PbSnSSe [Cm, no. 8] by PBEsol -> calculated smallest valence-to-conduction band gap at the same k-point 0.605 eV
Sr2CdBi2 [Cmc2_1, no. 36], in the unit cell of Sr2CdSb2 by r2SCAN -> calculated smallest valence-to-conduction band gap at the same k-point 0.489 eV
Al5P2As3 [I-4m2, no. 119] by HSE06 -> calculated smallest valence-to-conduction band gap at the same k-point 2.221 eV, harmonic average of the effective mass of holes over crystal directions 0.298 mₑ
SrCaMgTeO6 [Cm, no. 8] by r2SCAN+D3(BJ)-ATM -> calculated smallest valence-to-conduction band gap at the same k-point 3.787 eV
P2Se5 [Fdd2] by HSE06 -> calculated smallest valence-to-conduction band gap at the same k-point 2.266 eV
ZnMoN2 [P6_3/mmc, no. 194], (0001) plane strained biaxially by +1%, remaining dimensions unchanged by HSE12 -> calculated smallest valence-to-conduction band gap at the same k-point 2.605 eV
TeAsF [P3m1] by HSE06+D3 -> calculated smallest valence-to-conduction band gap at the same k-point 2.019 eV
HfSe3 [P2_1/m, no. 11], -1.5% [010] uniaxial strain by HSE06+D3(BJ) -> calculated smallest valence-to-conduction band gap at the same k-point 0.847 eV, strain energy per atom 2.360 meV/atom, uniaxial stress σ (positive in tension) -2.137 GPa
Al4CO4 [Cmc2_1, no. 36], +2% [010] uniaxial strain by DD-RSH-CAM -> calculated smallest valence-to-conduction band gap at the same k-point 6.824 eV
B2NP [I-42d, no. 122], under uniaxial strain of +2% in the [100] direction, other dimensions fixed by GLLB-SC -> calculated smallest valence-to-conduction band gap at the same k-point 3.430 eV
Pb2CdSe2Te [P-3m1, no. 164] by HSE06 -> calculated smallest valence-to-conduction band gap at the same k-point 1.287 eV
Be2Ge2P3Sb [C2] by optB86b-vdW -> calculated smallest valence-to-conduction band gap at the same k-point 0.764 eV
Zn4InGaO7 [P63/mmc] by r2SCAN+D3(BJ) -> calculated smallest valence-to-conduction band gap at the same k-point 1.538 eV
K2NaTa3O9 [P-3m1, no. 164] by mBJ -> calculated smallest valence-to-conduction band gap at the same k-point 3.790 eV
Al2O3 [Pnma, no. 62] by B3LYP+SOC -> calculated smallest valence-to-conduction band gap at the same k-point 5.972 eV; vs measured: Al2O3 (hR10, R-3c): band gap = 8.7 eV (ceramic, >99% purity)
Cd2MgSTe2 [P3m1] by HISS -> calculated smallest valence-to-conduction band gap at the same k-point 1.648 eV